When MnFe2Co (P-6m2) is calculated with MEAM (force field), the lowest zone-centre optic mode frequency (negative when imaginary) is 85.09 1/cm.
When full-Heusler MnRh2Ge is calculated with PBE, the lowest zone-centre optic mode frequency (negative when imaginary) is 159.4 1/cm.
We ran PET-OMat-S (machine-learned potential) on pyrite-type OsS2 (Pa-3) and found that its lowest zone-centre optic mode frequency (negative when imaginary) is 114.3 1/cm.
When PtAgCuAl (Pmmm) is calculated with PET-OMat-S (machine-learned potential), the lowest zone-centre optic mode frequency (negative when imaginary) is 80.25 1/cm.
We ran PBEsol on Li2AgCl3 (Immm) (+2.4% isotropic strain within the (100) plane) and found that its lowest zone-centre optic mode frequency (negative when imaginary) is 18.41 1/cm, its average ε∞ is 3.694 and its direction-averaged n(0) is 1.922.
When zinc tin nitride (R3m) is calculated with PBEsol, the lowest zone-centre optic mode frequency (negative when imaginary) is 91.42 1/cm.
When ordered In0.5Al0.5Sb (P3m1) (-0.75% [11-20] uniaxial strain) is calculated with PET-MAD-S 1.6 (machine-learned potential), the lowest zone-centre optic mode frequency (negative when imaginary) is 40.48 1/cm.
We ran PBEsol on ordered CuIn0.5Ga0.5O2 (P2/m) and found that its lowest zone-centre optic mode frequency (negative when imaginary) is 49.05 1/cm.